Task: estimate the EAM (force field) result for Au4Ag (space group R-3m).
Answer: K0 150 GPa

Q: What does vdW-DF-cx give for SnGeSb2Te5 (space group Cm)?
A: The calculated HOMO-LUMO energy gap ΔEHL is 0.000 eV.

Task: estimate the DFT (PBE) result for the (11-20) surface of Zn5S2Se2Te (space group R3m) (8.1 Å film).
Answer: electron affinity (EA) 3.72 eV

Task: estimate the DFT (PBE) result for CoAgSn2 (space group Pmn21).
Answer: density of states N(E) averaged over approximately EF ± 0.2 eV 0.424 states/eV per atom

Task: estimate the r2SCAN meta-GGA result for a (001) thin film of metallic lead (≈7 Å thick, Pb → Sb substitution at the outermost Pb sites).
Answer: E_vac − EF 4.92 eV

Task: estimate the PBE+D3(BJ) result for As substituting for Se in rock-salt MgSe (space group Fm-3m) (1 in 16) (remark: doubtful: it includes the strain energy of another functional's geometry).
Answer: energy of substitution 2.57 eV

Task: estimate the MACE-MPA-0 (machine-learned potential) result for In4Ga2P3As3 (space group Cm).
Answer: K0 62 GPa

Task: estimate the DFT-LDA result for Ta2NbC3 (010) (space group Immm) (4.4-Å-thick slab).
Answer: E_vac − EF 3.69 eV

Task: estimate the DFT (PBEsol) result for In5PAsSb3 (11-20) (space group R3m) (8.9-Å-thick slab).
Answer: electron affinity (EA) 3.96 eV

Task: estimate the DFT (PBEsol) result for Al5As4Sb (11-20) (space group R3m) (4.1-Å-thick slab).
Answer: average distance from each atom to its closest neighbor 2.427 Å, geometric slab thickness excluding atomic radii 3.031 Å and minimum distance between any two atoms 2.399 Å

Task: estimate the DFT (PBEsol) result for F at the O position (4-fold site) in Sc3PO7 (space group R3m) (dopant: F, 14.3%).
Answer: calculated largest gap near EF 3.893 eV and calculated HOMO-LUMO energy gap ΔEHL 0.021 eV

Task: estimate the DFT-LDA result for TaNbW2O8 (space group Cmm2).
Answer: density of states N(E) averaged over approximately EF ± 0.4 eV 0.383 states/eV per atom

Task: estimate the DFT (PBE) result for the (001) surface of delta′-Ti2N (space group I41/amd) (8.8 Å film).
Answer: density of states N(E) averaged over approximately EF ± 0.2 eV 0.583 states/eV per atom

Q: What does HSEsol give for CaZnCd2O4 (space group P-42m) (remark: doubtful: it includes the strain energy of another functional's geometry)?
A: The ZnCd3O4–Ca3ZnO4 mixing energy (P-43m endmembers as reference) is -22.41 meV/atom.

Q: What does DFT-LDA give for the (11-20) surface of Cd2SeTe (space group R3m) (6.7 Å film)?
A: The γ_surf is 0.38 J m⁻².

Q: What does RPBE give for platinum digermanide (110) (space group Pnnm) (12.7-Å-thick slab)?
A: The E_vac − EF is 4.10 eV.